formula	case	method	remark	segregation energy from the same sort of site in bulk CoSi2 (negative if bound) (most stable site) [eV]
Mo on the Co site at the Σ11 (113)[1-10] symmetric tilt grain boundary of fluorite-structured CoSi2	segregant areal density 1.07 nm^-2	RPBE	not checked against measurements	-1.94